DFT results

Compound, Symmetry, Case, Theory, Remark, Calculated band gap Eg of the slab (surface states included) [eV]
Si (elemental silicon), No. 227, "(210) surface, step-cut slab, t = 18.2 Å, 2D cell parameters 6.66 Å, 10.18 Å and 103°", DFT (r2SCAN), on a k-mesh that may miss the band edges, 0.44